| Compound | Case | Functional | Average Be–N bond length over 4 bonds to the defect Be [Å] |
|---|---|---|---|
| α-gallium nitride | Be-for-Ga substitution (Be<sub>Ga</sub>), charge -1, C3v symmetry | RPBE at r²SCAN's lattice | 1.807 |